crystal & space group & theory & result \\
\hline
Sr2Cr2F10·H2O & Cmce & HSE06 & calculated E$_{gap}$ 5.23 eV \\
Cs$_2$Tl$_2$IrO$_4$ & C2/m & HSE06 & calculated E$_{gap}$ 1.90 eV \\
C$_8$H$_9$N$_3$S & P2$_1$ & r2SCAN+rVV10 & effective mass of electrons 13.00 m_0 \\
Nb$_2$SiTe$_4$ & P2/m & r2SCAN+rVV10 & electronic DOS at the Fermi energy 0.24 per eV per atom \\
SrCo$_2$(PO$_4$)$_2$ & P$\bar{1}$ & r2SCAN+U & C11 114 GPa; C12 55.1 GPa; C13 43.6 GPa; C22 96.1 GPa; C23 47.9 GPa; C33 85.7 GPa \\
LaCu$_3$ & Pnma & r2SCAN & ε′(633 nm) -7.0; imaginary part of the dielectric constant at a wavelength of 633 nm 21 \\
Cu$_4$Ga$_3$ & R$\bar{3}$ & r2SCAN & reflectance at a wavelength of 450 nm 74 %; reflectance at a wavelength of 550 nm 73 %; reflectance at a wavelength of 633 nm 74 %; reflectance at a wavelength of 650 nm 74 % \\
V$_3$NiIr$_2$Ga$_2$Al & Amm2 & r2SCAN & V/N 13.6 Å^3/atom \\